Computed values

- Na2LiInBrCl5 (P1): vdW-DF-cx (remark: doubtful: it includes the strain energy of another functional's geometry) Na2LiInBr6–Na2LiInCl6 mixing energy (R3 endmembers as reference) 1.454 meV/atom